DFT results

compound & symmetry & system & functional & remark & result \\
\hline
ferroelectric LiTaO3 & R3c & interstitial As & r2SCAN with HSE06 band edges & a lower state may be missing; an unsure finite-size correction; such peaks were too low in GaN & peak photon energy emitted if hole capture by the +4 charge state is radiative 1.42 eV \\
rutile germanium oxide & - & Ce dopant on a Ge site & r2SCAN with HSE06 band edges + a polaron self-interaction correction & such peaks were too low in GaN; not checked against measurements & luminescence peak if a centre of charge +1 captures an electron radiatively 2.33 eV \\
monoclinic HfO2 & P21/c & Ca on Hf's site & r2SCAN with HSE06 band edges + a polaron self-interaction correction & a charge may not be stable; such peaks were too low in GaN & luminescence peak if a centre of charge -1 captures an electron radiatively 3.12 eV \\
C & Fd-3m & substitutional rhenium dopant (Re_C) & r2SCAN with HSE06 band edges & not converged with the cell's size; such peaks were too low in GaN & peak photon energy emitted if hole capture by the -1 charge state is radiative 3.24 eV \\
alpha-GeTe & - & titanium atom occupying a germanium lattice site (Ti_Ge) & r2SCAN+rVV10 with HSE06 band edges & such peaks were too low in GaN; this method missed its lab check on levels & luminescence peak if a centre of charge +1 captures an electron radiatively 0.29 eV \\
tetragonal PbTiO3 & P4mm & Ni on Pb's site & r2SCAN with HSE06 band edges + a polaron self-interaction correction & such peaks were too low in GaN; this method missed its lab check on levels & luminescence peak if a centre of charge +1 captures an electron radiatively 1.36 eV \\
ZnTe & F-43m & interstitial Mg & r2SCAN+rVV10 with HSE06 band edges & a lower state may be missing; the guest may have taken a host atom's site; such peaks were too low in GaN & luminescence peak if a centre of charge +1 captures an electron radiatively 1.01 eV \\
Si2CN4 & Aea2 & indium atom occupying a silicon lattice site (In_Si) & r2SCAN with HSE06 band edges + a polaron self-interaction correction & such peaks were too low in GaN; this method missed its lab check on levels & luminescence peak if a centre of charge 0 captures an electron radiatively 3.82 eV \\
wurtzite BeO & P63mc & cobalt at an interstitial site (Co_i) & r2SCAN with HSE06 band edges & a lower state may be missing; the guest may have taken a host atom's site; such peaks were too low in GaN & luminescence peak if a centre of charge +2 captures an electron radiatively 4.55 eV \\
zinc-blende AlAs & - & zinc at an interstitial site (Zn_i) & r2SCAN with HSE06 band edges & a lower state may be missing; such peaks were too low in GaN & peak photon energy emitted if hole capture by the 0 charge state is radiative 1.08 eV \\
B1 MgO & - & cobalt at an interstitial site (Co_i) & r2SCAN with HSE06 band edges & a lower state may be missing; such peaks were too low in GaN & luminescence peak if a centre of charge +2 captures an electron radiatively 2.31 eV \\
t-ZrO2 & - & tantalum at an interstitial site (Ta_i) & r2SCAN with HSE06 band edges & a lower state may be missing; an unsure finite-size correction; such peaks were too low in GaN & peak photon energy emitted if hole capture by the +3 charge state is radiative 2.67 eV \\
As2Se3 & C2/m & ruthenium atom occupying an arsenic lattice site (Ru_As), at the 4i position with 6 Se nearest neighbours at 2.68 Å on average & r2SCAN+rVV10 with HSE06 band edges & such peaks were too low in GaN; this method missed its lab check on levels & peak photon energy emitted if hole capture by the -1 charge state is radiative 0.55 eV \\
zinc-blende Ge0.5Si0.5 & - & tungsten at an interstitial site (W_i) & r2SCAN with HSE06 band edges & a lower state may be missing; such peaks were too low in GaN & luminescence peak if a centre of charge +1 captures an electron radiatively 0.67 eV \\
cristobalite-like GeSe2 & I-42d & zirconium atom occupying a germanium lattice site (Zr_Ge) & r2SCAN+rVV10 with HSE06 band edges & such peaks were too low in GaN & peak photon energy emitted if hole capture by the -2 charge state is radiative 1.13 eV \\
alpha-Si3N4 & P31c & phosphorus atom occupying a silicon lattice site (P_Si), 6c Wyckoff site, 4 N neighbors, mean distance 1.73 Å & r2SCAN with HSE06 band edges & such peaks were too low in GaN; this method missed its lab check on levels & peak photon energy emitted if hole capture by the -1 charge state is radiative 1.67 eV \\